We ran optB88-vdW//rev-vdW-DF2 on CH2CNHCH adsorbed on Co/Si-terminated CoSi(100) (remark: the same calculation in rev-vdW-DF2 missed its lab check) and found that its formation energy relative to CH4(g), NH3(g) and H2(g) is 3.37 eV.
When the gas-phase dissociative electron attachment e⁻ + SiH3(dmae) → SiH2(dmae)⁻ + H (dmae: 2-dimethylaminoethoxo) is calculated with PBE0-D3(BJ)//ωB97X-D3(BJ) (remark: not checked against measurements), the minimum energy thermochemically required for the reaction at 0 K is 2.58 eV.
When polar orthorhombic (Pca21) Hf0.5Zr0.5O2 with Gd on 12.5% of the cation sites and Nb on 12.5% of the cation sites (stress-free, one quasi-random Hf12Zr12Gd4Nb4O64 cell, lowest unconstrained path found for polarization reversal in 32 formula units) is calculated with r2SCAN+rVV10 (remark: 4f levels left out), the transition-state cell volume normalized per cation site is 34.46 Å^3 and the theoretical band gap Eg (at the transition state) is 3.71 eV.
When Ag_Al at the (111) intrinsic stacking fault in cubic aluminum [No. 225] is calculated with r2SCAN (VASP) (remark: this method missed its lab check), the Δγ per 1% of sites (dilute random solution estimate) is 2.5 mJ/m².
When an O atom (bonded to 4 In at 2.15 to 2.42 Å) in amorphous In-Ga-Zn-O (In:Ga:Zn = 10:1:1) (quenched, defect-free, sample ID 1) is calculated with LAK on r2SCAN geometries (remark: such values missed their lab check; a learned potential made the glass), the NQCC C_Q for ¹⁷O is -3.17 MHz.
When a C atom (in C12H13Ru; bonded to H, 2 C and Ru; one of 5 alike) of reacted (benzene)(1,3-cyclohexadiene)ruthenium (split into C12H13Ru (on Al and Ru) and H (on Ru)) on bare RuAl(110) (coverage 1.00 per nm²) is calculated with r2SCAN ΔSCF on r2SCAN+rVV10 geometries (remark: its lab check passed, but had no case like this; other products may be lower), the C 1s binding energy (referenced to the Fermi level, calibrated to one measured line) is 284.18 eV.
When the reaction Zr* + 4 F* + 3 SiCl4(g) → Zr vacancy + ZrFCl3(g) + 3 SiFCl3(g) at a top Zr atom (originally bonded to already come out onto the surface, 6.4 Å from its site, and has 6 F) on fluorinated monoclinic ZrO2(-111), with 18.0 F per nm² (in a rebuilt form of the surface, 1.33 nm² cell) is calculated with rev-vdW-DF2//r2SCAN+rVV10 (remark: r2SCAN+rVV10 missed its lab check on which materials etch; the surface has many rebuilt forms, and lower ones may exist; the surface is metastable, as it has a lower form), the overall reaction energy, normalised to the number of atoms removed is 1.25 eV.
We ran PBEsol on D03 LaMg3 and found that its length of lattice vector a is 7.430 Å. As measured, it has a = 7.509 Å (probably Fe3Al type (D0_3), originally reported as B32 structure).
We ran r2SCAN+rVV10 on tetragonal (P42/nmc) ZrO2 with Ti on 12.5% of the cation sites (clamped to the polar phase's (001) plane at 0% biaxial strain, in its own lowest orientation, one quasi-random Zr28Ti4O64 cell) (remark: the tetragonal cell is distorted, and is tetragonal only on average) and found that its mean qB(Ti) is 2.34 e, its mean qB(Zr) is 2.69 e and its mean qB(O) is -1.33 e.
We ran HSE06 on a pair made of a Si monovacancy and a F-on-C substitution in 4H-silicon carbide (most stable geometry for each charge state) (remark: not checked against measurements) and found that its change in defect formation energy at -1.5% volumetric strain under hydrostatic deformation, charge state +1, Fermi level at the VBM is 60 meV, its change in defect formation energy at +1.5% volumetric strain under hydrostatic deformation, charge state +1, Fermi level at the VBM is -75 meV, its change in defect formation energy at -2% biaxial strain in the (001) plane for charge state +1, with the Fermi level at the VBM is 133 meV, its change in defect formation energy at +2% biaxial strain in the (001) plane for charge state +1, with the Fermi level at the VBM is -110 meV, its ΔE_form (-1% strain, uniaxial stress ∥ [100], q = +1, EF at VBM, most stable orientation) is 43 meV and its ΔE_form (+1% strain, uniaxial stress ∥ [100], q = +1, EF at VBM, most stable orientation) is -16 meV.
When the O primary knock-on atom (PKA) in alumina (corundum phase, 190 atoms, 0 K, one run, recoil atom 4-fold coordinated by Al, initial kinetic energy 22.6 eV, directed at ≈3° to [-1010] and 48° to the vector toward a coordinating atom, along a line passing 0.1 Å from the O atom 2.5 Å in front) is calculated with PBEsol on r2SCAN geometries (remark: not checked against measurements), the stored energy of the relaxed damage is 10.54 eV.
When Al/Co-terminated CoAl(110) with adsorbed N(CH3)3 is calculated with rev-vdW-DF2 (remark: this method missed its lab check), the surface binding energy of the adsorbate, Eb (negative if bound) is -0.93 eV and the formation energy relative to CH4(g), NH3(g) and H2(g) is 1.69 eV.
When the addition reaction MoO2Br2 + Si2H6 → Mo(SiH3O)2Br2 in the gas phase is calculated with ωB97X-D3(BJ), the Si–Si distance of the broken bond in the product is 5.42 Å, the Mayer bond index of the former Si–Si bond in the product is 0.00, the product Si-O bond length (bond formed by the reaction) is 1.67 Å, the Mayer bond order (MBO) of the newly formed Si–O bond in the product is 0.98, the charge on the molybdenum centre in the product by Hirshfeld partitioning is 0.73 e and the Hirshfeld charge q(Si) at the product's reaction site is 0.38 e.
We ran transition-state theory on rev-vdW-DF2//r2SCAN+rVV10 on the reaction HfCl4 → HfCl3* + Cl* (opening one of the surface's Si-Si bonds) on Cl-terminated Si(100)-(2×1), one Cl per surface dimer atom (at a gas pressure of 10 Pa, in a 1.18 nm² simulation cell) (remark: this method missed its lab check on sticking probabilities; a higher saddle may lie on the way; a lower path may exist; the saddle covers only part of the step; with estimated vibrations) and found that its log k (base 10, k in s⁻¹) for the surface reaction from the adsorbed state at 250 °C is -10.3.
We ran HSE06 on a vacancy of Sc next to interstitial H in cubic Sc2O3 [Ia-3] (in its lowest form at each charge) (remark: not checked against measurements) and found that its relaxation volume ΔV_rel of the -2 charge state, Fermi energy at the valence band edge is 5.5 Å^3, its trace of the relaxation volume tensor for q = -2, EF at the CBM is 2.9 Å^3, its minimum dE_f/dε over defect orientations for biaxial tensile strain in the (001) plane, q = -2, EF at the VBM is -108 meV/%, its (dE_f/dε_∥)_max over orientations, (001) biaxial strain, tension positive, q = -2, EF = E_VBM is -33 meV/%, its strain derivative of the defect formation energy for uniaxial stress along [110] (tensile strain positive), charge state -2, EF at the VBM, minimum over defect orientations is -46 meV/% and its max. dE_f/dε over orientations (uniaxial stress ∥ [110], tensile ε > 0, q = -2, EF = E_VBM) is 17 meV/%.
When the band of the bend of GeH bonded to three Ge (2 modes per cell) at the reacting site after the step Ge-H* + HfCl4 → Ge-HfCl3* + HCl on Ge(100)-(2×1), with one H on each dimer atom (1.3 nm² cell) is calculated with PBEsol (remark: not checked against measurements; the product may have lower forms), the integrated IR absorption intensity per cell, polarised along the surface normal is 1.0 km/mol.
We ran HSE06 on r2SCAN geometries on a Ga atom (bonded to 5 O; 2.51 Å from the defect) at interstitial H (charge -1; as a hydroxyl; nearest metals Ga at 2.5 Å, In at 2.6 Å, In at 2.8 Å, In at 2.9 Å and In at 3.0 Å) in a-In-Ga-O (cation ratio In:Ga = 1:1) (remark: such values missed their lab check; a learned potential made the glass; metals trap two of the electrons, and in HSE06 such forms are almost never as stable as charge +1; includes a lasting rearrangement of the glass) and found that its ⁷¹Ga quadrupolar coupling constant C_Q is -16.7 MHz.
When t-Hf0.5Zr0.5O2:Sc (P42/nmc) with 6.25% Sc on the cation sublattice and 1.56% charge-compensating V_O on the O sublattice (in-plane cell vectors of the polar phase's (111) plane scaled by 0% biaxial strain, own orientation of lowest energy, one special quasi-random Hf15Zr15Sc2O63 cell) is calculated with r2SCAN (remark: the same calculation in r2SCAN+rVV10 missed its lab check), the total energy relative to the ferroelectric orthorhombic (Pca2_1) film is 38.5 meV per formula unit.
We ran ωB97M-V//ωB97X-D3(BJ) on the gas-phase dissociation Ga(O2CH)2⁺ → Ga(O2CH) + O2CH⁺ (rearranged) (remark: not checked against measurements) and found that its fragmentation energy at 0 K is 2.67 eV.
We ran CCSD(T)//ωB97X-D3(BJ) on the gas-phase ion-pair formation e⁻ + AlH(NEtMe) → Al(NEtMe)⁺ + H⁻ + e⁻ (remark: not checked against measurements) and found that its minimum energy thermochemically required for the reaction at 0 K is 8.85 eV.
When baddeleyite-type (P21/c) HfO2 with 4.69% of O sites left empty and no charge compensation of the vacancies (Hf32O61 supercell, zero stress) is calculated with LDA (remark: not checked against measurements), the εr^S (static, mean) is 18.1, the mean optical dielectric constant is 5.77, the smallest principal value of εr^S (static) is 14.6, the intermediate principal static dielectric constant (strain-clamped) is 18.8 and the largest principal static relative permittivity ε^S is 20.9.
When the gas-phase dissociative ionization e⁻ + CoCp(PH3) → Co(PH3)⁺ + Cp + 2 e⁻ is calculated with PBE0-D3(BJ)//ωB97X-D3(BJ) (remark: not checked against measurements), the minimum energy thermochemically required for the reaction at 0 K is 9.65 eV.
We ran transition-state theory on optB88-vdW//r2SCAN+rVV10 on the reaction O-H* + MoO2Cl2 → O-MoO2Cl* + HCl at a full inhibitor layer of hexamethyldisilazane (bound by SiMe3(NHSiMe3) + H* → SiC3H9* + SiC3H11N; 2.8 per nm²) on OH-terminated amorphous SiO2 (4.1 OH nm⁻²) (at a gas pressure of 10 Pa, in a 1.45 nm² simulation cell) (remark: not checked against measurements; one patch of a glass that a learned potential made; the slab has a lower form; with estimated vibrations) and found that its kB T² d ln k/dT for the reaction from the adsorbed state at 400 °C is 1.13 eV, its log k (base 10, k in s⁻¹) for the surface reaction from the adsorbed state at 400 °C is 3.0, its log10 of the rate constant of the reverse reaction in s⁻¹ at 400 °C is 8.0 and its base-10 logarithm of the reactive sticking coefficient, 400 °C is -10.5.
When N substituting for one Si atom at a depth of 3.4 Å in Si/Ti-terminated TiSi(210) (axes b < c < a, N relaxes off the site) is calculated with rev-vdW-DF2, the Δz of N from the topmost clean-surface atoms (positive outward) is -3.18 Å, the deviation of the nitrogen atom from the regular lattice position is 0.82 Å, the distance between N and the closest Ti atom is 1.92 Å, the q_Bader(N) is -1.57 e and the max. host atom displacement is 0.40 Å.